NaLi3NiTeO6 (C2) by r²SCAN+U -> net magnetic moment μ 0.00 μ_B/atom
rhombohedral Ca₂Ir₃O₈ (R3̄m, #166) by r2SCAN -> net magnetic moment μ 0.08 μ_B/atom
cubic Li₄VF₇ (F4̄3m, #216) by r²SCAN+U -> net magnetic moment μ 0.17 μ_B/atom
monoclinic Y₃Fe₂Ge₄ (C2/m, #12) by r2SCAN -> net magnetic moment μ 0.00 μ_B/atom